| Formula | Case | Functional | Remark | Result |
|---|---|---|---|---|
| an isolated pair of neutral S and Co atoms | lowest electronic state found, head-on collision, by centre-of-mass energy | scalar-relativistic CCSD(T) | not checked against measurements | turning-point distance for a collision energy of 1 eV 1.535 Å; turning-point distance for a collision energy of 3 eV 1.470 Å; turning-point distance for a collision energy of 10 eV 1.326 Å; turning-point distance for a collision energy of 30 eV 1.121 Å; turning-point distance for a collision energy of 100 eV 0.879 Å; turning-point distance for a collision energy of 300 eV 0.685 Å |
| two-atom system of uncharged Be and N in free space | head-on impact, CM-frame energies, lowest electronic state obtained | scalar-relativistic LDA | not checked against measurements | turning-point distance for a collision energy of 1000 eV 0.1697 Å; turning-point distance for a collision energy of 3000 eV 0.0836 Å |
| an isolated pair of neutral Mn and Pd atoms | lowest electronic state found, head-on collision, by centre-of-mass energy | scalar-relativistic PBE0 | not checked against measurements | turning-point distance for a collision energy of 1 eV 1.799 Å; turning-point distance for a collision energy of 3 eV 1.702 Å; turning-point distance for a collision energy of 10 eV 1.520 Å; turning-point distance for a collision energy of 30 eV 1.289 Å; turning-point distance for a collision energy of 100 eV 1.031 Å; turning-point distance for a collision energy of 300 eV 0.810 Å |
| two-atom system of uncharged Te and Re in free space | head-on impact, CM-frame energies, lowest electronic state obtained | scalar-relativistic PBE0 | not checked against measurements | turning-point distance for a collision energy of 1000 eV 0.752 Å; turning-point distance for a collision energy of 3000 eV 0.554 Å |
| an isolated pair of neutral As and Ag atoms | lowest electronic state found, head-on collision, by centre-of-mass energy | scalar-relativistic PBE0 | not checked against measurements | turning-point distance for a collision energy of 1000 eV 0.638 Å; turning-point distance for a collision energy of 3000 eV 0.4599 Å |
| two-atom system of uncharged Ge and Ir in free space | head-on impact, CM-frame energies, lowest electronic state obtained | scalar-relativistic r2SCAN | not checked against measurements; lacks spin-orbit coupling, which matters here | turning-point distance for a collision energy of 1 eV 1.711 Å; turning-point distance for a collision energy of 3 eV 1.662 Å; turning-point distance for a collision energy of 10 eV 1.543 Å; turning-point distance for a collision energy of 30 eV 1.367 Å; turning-point distance for a collision energy of 100 eV 1.131 Å |
| two-atom system of uncharged Se and Pb in free space | head-on impact, CM-frame energies, lowest electronic state obtained | scalar-relativistic CCSD(T) | not checked against measurements | turning-point distance for a collision energy of 300 eV 0.953 Å; turning-point distance for a collision energy of 1000 eV 0.707 Å |
| two-atom system of uncharged Co and Hg in free space | head-on impact, CM-frame energies, lowest electronic state obtained | scalar-relativistic Hartree-Fock | not checked against measurements | turning-point distance for a collision energy of 3000 eV 0.4814 Å |
| two-atom system of uncharged Cs and Re in free space | head-on impact, CM-frame energies, lowest electronic state obtained | scalar-relativistic MP2 | not checked against measurements | turning-point distance for a collision energy of 300 eV 1.022 Å; turning-point distance for a collision energy of 1000 eV 0.763 Å; turning-point distance for a collision energy of 3000 eV 0.562 Å |
| two-atom system of uncharged H and C in free space | head-on impact, CM-frame energies, lowest electronic state obtained | scalar-relativistic LDA | not checked against measurements | turning-point distance for a collision energy of 1 eV 0.738 Å; turning-point distance for a collision energy of 3 eV 0.693 Å; turning-point distance for a collision energy of 10 eV 0.592 Å; turning-point distance for a collision energy of 30 eV 0.4546 Å; turning-point distance for a collision energy of 100 eV 0.2839 Å; turning-point distance for a collision energy of 300 eV 0.1494 Å |
| two-atom system of uncharged La and Pt in free space | head-on impact, CM-frame energies, lowest electronic state obtained | scalar-relativistic Hartree-Fock | not checked against measurements; lacks spin-orbit coupling, which matters here | turning-point distance for a collision energy of 1 eV 1.963 Å; turning-point distance for a collision energy of 3 eV 1.875 Å; turning-point distance for a collision energy of 10 eV 1.710 Å; turning-point distance for a collision energy of 30 eV 1.510 Å; turning-point distance for a collision energy of 100 eV 1.259 Å |
| two-atom system of uncharged Hf and Bi in free space | head-on impact, CM-frame energies, lowest electronic state obtained | scalar-relativistic r2SCAN | not checked against measurements; lacks spin-orbit coupling, which matters here | turning-point distance for a collision energy of 1 eV 2.108 Å; turning-point distance for a collision energy of 3 eV 2.021 Å; turning-point distance for a collision energy of 10 eV 1.838 Å; turning-point distance for a collision energy of 30 eV 1.594 Å; turning-point distance for a collision energy of 100 eV 1.295 Å |